{"formula": "ordered Cs0.75K0.25Br", "sg": "Pm-3m, No. 221", "xc": "DFT-PBEsol", "shear sound speed (polycrystalline) [km/s]": 1.301, "θD from the mean sound velocity [K]": 122.1}
{"formula": "ordered Rb0.5K0.5Cl", "sg": "P4/mmm, No. 123", "xc": "DFT-PBEsol", "shear sound speed (polycrystalline) [km/s]": 1.920, "θD from the mean sound velocity [K]": 198.7, "lab value": "Rb0.5K0.5Cl (alloy, rock salt, Fm-3m): transverse speed of sound 1.851 km/s (300 K, Hill average from single-crystal constants, resonance), Debye temperature 191 K (300 K, from elastic constants, Hill average from single-crystal constants, resonance)"}
{"formula": "C4HfNb3", "sg": "Pm-3m, No. 221", "xc": "PET-OMAD-S (machine-learned potential)", "shear sound speed (polycrystalline) [km/s]": 4.049, "θD from the mean sound velocity [K]": 597.1}
{"formula": "ordered KMg0.5Zn0.5F3", "sg": "Fm-3m, No. 225", "xc": "DFT (LDA)", "shear sound speed (polycrystalline) [km/s]": 3.471, "θD from the mean sound velocity [K]": 499.8}
{"formula": "MgGeN2 (magnesium germanium nitride)", "sg": "P3m1, No. 156", "case": "-0.75% biaxial strain in the (0001) plane", "xc": "DFT-PBEsol", "shear sound speed (polycrystalline) [km/s]": 4.053, "θD from the mean sound velocity [K]": 590.2}
{"formula": "BGaP2", "sg": "R3m, No. 160", "xc": "DFT-PBEsol", "shear sound speed (polycrystalline) [km/s]": 4.617, "θD from the mean sound velocity [K]": 607.6}
{"formula": "ordered LiZn0.5Cd0.5As", "sg": "P-4m2, No. 115", "xc": "PET-OMAD-S (machine-learned potential)", "shear sound speed (polycrystalline) [km/s]": 2.624, "θD from the mean sound velocity [K]": 327.1}
{"formula": "ordered AlP0.5As0.5", "sg": "P-4m2, No. 115", "xc": "DFT-PBEsol", "shear sound speed (polycrystalline) [km/s]": 3.732, "θD from the mean sound velocity [K]": 443.9}
{"formula": "AlAsGa2P2", "sg": "I-4m2, No. 119", "xc": "DFT-PBEsol", "shear sound speed (polycrystalline) [km/s]": 3.441, "θD from the mean sound velocity [K]": 412.1}
{"formula": "NaInSe2", "sg": "R-3m", "case": "-2.4% biaxial strain in the (0001) plane", "xc": "DFT-PBEsol", "shear sound speed (polycrystalline) [km/s]": 2.284, "θD from the mean sound velocity [K]": 266.0}
{"formula": "ordered Sr0.5Ca0.5WO4", "sg": "I-4, No. 82", "xc": "PET-OMAD-S (machine-learned potential)", "shear sound speed (polycrystalline) [km/s]": 2.228, "θD from the mean sound velocity [K]": 311.0}
{"formula": "ordered Na0.5Li0.5NO3", "sg": "R-3, No. 148", "xc": "PET-OMAD-S (machine-learned potential)", "shear sound speed (polycrystalline) [km/s]": 2.769, "θD from the mean sound velocity [K]": 414.7}
{"formula": "ordered HfNiSn0.25Ge0.75", "sg": "P-43m, No. 215", "xc": "PET-OMAD-S (machine-learned potential)", "shear sound speed (polycrystalline) [km/s]": 2.639, "θD from the mean sound velocity [K]": 341.9}
{"formula": "BeTe4Zn3", "sg": "P-43m, No. 215", "xc": "PET-OMAD-S (machine-learned potential)", "shear sound speed (polycrystalline) [km/s]": 2.200, "θD from the mean sound velocity [K]": 244.8}
{"formula": "FeSi-type ruthenium monosilicide", "sg": "P213, No. 198", "xc": "DFT-PBEsol", "shear sound speed (polycrystalline) [km/s]": 3.649, "θD from the mean sound velocity [K]": 517.1}
{"formula": "ordered Al0.5Ga0.5Sb", "sg": "P-4m2, No. 115", "xc": "DFT-PBEsol", "shear sound speed (polycrystalline) [km/s]": 2.479, "θD from the mean sound velocity [K]": 267.2}